DFT results

According to DFT (r2SCAN), KCdSb in P4/nmm (-3% biaxial strain in the (001) plane, other dimensions held) has an energy relative to the unstrained cell of 14.16 meV/atom and a mean in-plane stress, positive in tension of -2.371 GPa.
According to PET-OMAD-S+D3(BJ) (machine-learned potential), BaAlBO3F2 in P-62c (+0.75% uniaxial strain along [0001]) has an energy relative to the unstrained cell of 0.161 meV/atom and a uniaxial stress, positive in tension of 0.593 GPa.
At the GFN1-xTB (tight binding) level, CoPtNi2Si4 in Pm (-1.2% biaxial strain in the (001) plane) (remark: doubtful: it relaxed to a cell whose proportions differ from the given one's by over 8%) shows an energy relative to the unstrained cell of 2.307 meV/atom and a mean in-plane stress, positive in tension of -2.155 GPa.
At the DFT (PBEsol) level, MgCd2Zn3Se6 in P31m (under uniaxial strain of +2.4% in the [1-100] direction, other dimensions fixed) (remark: doubtful: it includes the strain energy of another functional's geometry) shows an energy relative to the unstrained cell of -3.510 meV/atom.
At the DFT (r2SCAN) level, SrPbTi2O6 in Pmm2 (shear strain of +3% between the [001] and [100] directions) shows an energy relative to the unstrained cell of 2.597 meV/atom and a shear stress of 2.284 GPa.
According to PET-OMat-S (machine-learned potential), thortveitite-type indium germanate (+0.8% uniaxial strain parallel to [100]) has an energy relative to the unstrained cell of 0.334 meV/atom and a uniaxial stress, positive in tension of 0.994 GPa.
According to PET-MAD-S 1.6 (machine-learned potential), WGeSiO6 in P2 (+2% biaxial strain in the (001) plane) has an energy relative to the unstrained cell of 5.693 meV/atom and a mean in-plane stress, positive in tension of 2.867 GPa.
At the DFT (PBE) level, ordered Hf0.5Ti0.5Si2 in Amm2 ((010) plane strained biaxially by -3.6%) (remark: doubtful) shows an energy relative to the unstrained cell of 32.22 meV/atom.